DFT results

Within r2SCAN+rVV10, H2O adsorbed on a full inhibitor layer of 1,3-dimethylimidazol-2-ylidene (bound by IMe → C5H7N2* + ½ H2; 3.8 per nm²) on bare Ru(0001) (1.57 nm² cell) is found to have a shortest distance from the molecule's H to the surface's C of 2.31 Å and a net Bader charge of the adsorbed molecule of -0.05 e.